Crystal  Case  Method  Remark  Result
clean GaN(10-10) surface  ordered monolayer of the thiol C10H5F17S (R-SH → RS* + H*, R = 1H,1H,2H,2H-perfluorodecyl, H* on a surface anion), 2.43 molecules per nm², 2 per cell  optB88-vdW on rev-vdW-DF2 geometries  not checked against measurements  reaction energy per molecule relative to the uncoated surface and gas-phase molecules (negative = favorable) -3.92 eV
clean Ni(111) single-crystal surface  ordered monolayer of the phosphonic acid C12H27O3P (R-PO(OH)2 → RPO3H* + ½ H2, R = dodecyl), 3.85 molecules per nm², 1 per cell  r2SCAN+rVV10 on rev-vdW-DF2 geometries  not checked against measurements  reaction energy per molecule relative to the uncoated surface and gas-phase molecules (negative = favorable) -2.74 eV; WF of the uncoated surface 5.00 eV
bare Ta(110)  ordered monolayer of the thiol C6H5F9S (R-SH → RS* + ½ H2, R = 1H,1H,2H,2H-perfluorohexyl), 3.26 molecules per nm², 1 per cell  optB88-vdW on rev-vdW-DF2 geometries  not checked against measurements  reaction energy per molecule relative to the uncoated surface and gas-phase molecules (negative = favorable) -3.53 eV
bare rutile SnO2(110)  ordered monolayer of the amine C18H39N (R-NH2 → RNH2*, R = octadecyl), 2.33 molecules per nm², 1 per cell  r2SCAN+rVV10 on rev-vdW-DF2 geometries  not checked against measurements; sensitive to the slab's thickness  reaction energy per molecule relative to the uncoated surface and gas-phase molecules (negative = favorable) -3.66 eV
clean Ir(111) single-crystal surface  ordered monolayer of the amine C8H19N (R-NH2 → RNH2*, R = octyl), 4.49 molecules per nm², 2 per cell  r2SCAN+rVV10 on rev-vdW-DF2 geometries  not checked against measurements; a thicker slab probably binds a little more strongly  reaction energy per molecule relative to the uncoated surface and gas-phase molecules (negative = favorable) -1.75 eV
clean Rh(111) single-crystal surface  ordered monolayer of C6H6O (R-OH → RO* + ½ H2, R = phenyl), 4.02 molecules per nm², 2 per cell  rev-vdW-DF2  not checked against measurements; a ring has leant over, and binds through its carbons  reaction energy per molecule relative to the uncoated surface and gas-phase molecules (negative = favorable) -1.21 eV; ΔE<sub>rxn</sub> per unit area (vs uncoated surface + gas, negative if exothermic) -4.9 eV/nm²
bare rutile TiO2(110)  ordered monolayer of the thiol C10H5F17S (R-SH → RS* + H*, R = 1H,1H,2H,2H-perfluorodecyl, H* on a surface anion), 2.09 molecules per nm², 2 per cell  optB88-vdW on rev-vdW-DF2 geometries  not checked against measurements; sensitive to the slab's thickness  reaction energy per molecule relative to the uncoated surface and gas-phase molecules (negative = favorable) -2.12 eV
bare wurtzite ZnO(10-10)  ordered monolayer of C6H6O (R-OH → RO* + H*, R = phenyl, H* on a surface anion), 3.98 molecules per nm², 2 per cell  BEEF-vdW on rev-vdW-DF2 geometries  not checked against measurements  reaction energy per molecule relative to the uncoated surface and gas-phase molecules (negative = favorable) -1.43 eV
clean Cu(111) single-crystal surface  ordered monolayer of the phosphonic acid C4H11O3P (R-PO(OH)2 → RPO3* + H2, R = butyl), 5.21 molecules per nm², 2 per cell  optB88-vdW on rev-vdW-DF2 geometries  not checked against measurements; the molecules pull a cation off the surface, and may etch it  reaction energy per molecule relative to the uncoated surface and gas-phase molecules (negative = favorable) -1.04 eV
bare Ag(111)  ordered monolayer of the alcohol C10H5F17O (R-OH → RO* + ½ H2, R = 1H,1H,2H,2H-perfluorodecyl), 3.47 molecules per nm², 1 per cell  BEEF-vdW on rev-vdW-DF2 geometries  not checked against measurements  reaction energy per molecule relative to the uncoated surface and gas-phase molecules (negative = favorable) -0.34 eV; WF of the uncoated surface 4.68 eV